Calculated properties

Compound, Symmetry, Theory, Calculated band-gap energy [eV]
Mg2LaZn4, I4/mmm, DFT-HSE06, 0.0